Cd$_4$MgO$_5$ (space group I$\bar{4}$, tetragonal) / r²SCANh / total magnetic moment per atom: 0.0 Bohr magnetons per atom
Cs3AuSn4 (space group P-4m2) / r2SCAN / total magnetic moment per atom: 0.0 Bohr magnetons per atom
Li3Ti2O5 (space group Cm) / r²SCAN+U (remark: the magnetic order is undecided) / total magnetic moment per atom: 0.0 Bohr magnetons per atom
MnOs$_2$Zr$_3$ (space group P4/mmm, tetragonal) / r2SCAN (remark: the magnetic order is undecided) / total magnetic moment per atom: 0.4 Bohr magnetons per atom